* OH-terminated SiO₂(101) (α-cristobalite, single silanols, 4.9 OH nm⁻²), etch step (*O)2(*S)SiF + H2O(g) → (*O)2SiF(OH) + *SH (H2O breaking the Si-S back bond; S in place of one of the site's O neighbours), 1.63 nm² surface cell: transition-state theory on r²SCAN+rVV10 (remark: this method missed its lab check on barriers) log10 of the elementary-step rate per free surface site in s⁻¹ from the gas at p = 1 Torr and T = 25 °C -13.5, log10 of the elementary-step rate per free surface site in s⁻¹ from the gas at p = 1 Torr and T = 250 °C -6.9, log10 of the elementary-step rate per free surface site in s⁻¹ from the gas at p = 1 Torr and T = 600 °C -3.2, log base 10 of the per-second reaction rate constant of the adsorbed species at 25 °C -12.4, log base 10 of the per-second reaction rate constant of the adsorbed species at 250 °C -1.8, log base 10 of the per-second reaction rate constant of the adsorbed species at 600 °C 3.8
* Si(100)-(2×1) surface with every surface dimer terminated by one F per atom, etch step (*Si)2(*SiF)Si• + CF4(g) → (*Si)2(*SiF)SiF + CF3(g) (the dangling bond taking F from CF4), 1.18 nm² surface cell: transition-state theory on r²SCAN+rVV10 (remark: this method missed its lab check on barriers; semilocal DFT tends to lower or remove radicals' barriers) log10 of the gas-surface reaction rate per open site in s⁻¹ at 1 Torr and 25 °C, gas phase as the initial state -13.1, log10 of the gas-surface reaction rate per open site in s⁻¹ at 1 Torr and 250 °C, gas phase as the initial state -6.0, log10 of the gas-surface reaction rate per open site in s⁻¹ at 1 Torr and 600 °C, gas phase as the initial state -2.0, log10 of the kinetic constant in s⁻¹ for the adsorbed molecule passing over the barrier at 25 °C -6.7, log10 of the kinetic constant in s⁻¹ for the adsorbed molecule passing over the barrier at 250 °C 1.8, log10 of the kinetic constant in s⁻¹ for the adsorbed molecule passing over the barrier at 600 °C 6.3
* H:Si(001)-2×1, reaction GeCl2(g) + H* → GeHCl2* (insertion in a surface bond) at a surface Ge atom next to Ge, 2.36 nm² supercell: transition-state theory on HSE06-D3(BJ)//r²SCAN+rVV10 (remark: not checked against measurements) common logarithm of the reaction rate in s⁻¹ per open site under 1 Torr of reactant gas at 400 °C -2.2, common logarithm of the reaction rate in s⁻¹ per open site under 1 Torr of reactant gas at 600 °C -1.4, common logarithm of the reaction rate in s⁻¹ per open site under 1 Torr of reactant gas at 800 °C -0.8, common logarithm of the reaction rate in s⁻¹ per open site under 1 Torr of reactant gas at 1000 °C -0.4, base-10 log of the elementary-step rate constant, in s⁻¹, from the adsorbed initial state at 400 °C 3.9, base-10 log of the elementary-step rate constant, in s⁻¹, from the adsorbed initial state at 600 °C 5.9
* (100) germanium with a 2×1 dimer reconstruction and every dimer atom singly H-terminated, etch step (*Ge)GeF3 + HF(g) → *GeH + GeF4(g) (HF breaking the last Ge-Ge back bond; once the site has reacted with 2 HF), 1.28 nm² surface cell: transition-state theory on rev-vdW-DF2//r²SCAN+rVV10 (remark: r2SCAN+rVV10 missed its lab check on barriers; a lower path may exist) log10 of the elementary-step rate per free surface site in s⁻¹ from the gas at p = 1 Torr and T = 25 °C -23.1, log10 of the elementary-step rate per free surface site in s⁻¹ from the gas at p = 1 Torr and T = 250 °C -12.0, log10 of the elementary-step rate per free surface site in s⁻¹ from the gas at p = 1 Torr and T = 600 °C -6.0, log base 10 of the per-second reaction rate constant of the adsorbed species at 25 °C -19.2, log base 10 of the per-second reaction rate constant of the adsorbed species at 250 °C -5.7, log base 10 of the per-second reaction rate constant of the adsorbed species at 600 °C 1.5
* otherwise H-covered 4H-SiC(000-1), reaction SiH2(g) + CH3* → CH2(SiH3)* (insertion in a surface bond) at a surface C atom, a neighbouring C bears H, 0.98 nm² cell: transition-state theory on r²SCAN+rVV10 (remark: not checked against measurements; a structure isn't fully relaxed) common logarithm of the barrier-crossing frequency per free site, in s⁻¹, from the gas at 1 Torr and 1100 °C 1.8, common logarithm of the barrier-crossing frequency per free site, in s⁻¹, from the gas at 1 Torr and 1350 °C 2.0, common logarithm of the barrier-crossing frequency per free site, in s⁻¹, from the gas at 1 Torr and 1600 °C 2.2